First-principles data

Crystal; Symmetry; Functional; Bulk modulus K at the HSE06 level [GPa]; Elastic shear modulus μ at the HSE06 level [GPa]; Young's modulus calculated with HSE06 [GPa]
Cd3AsI3; Pm; HSE06 hybrid DFT; 15; 7; 19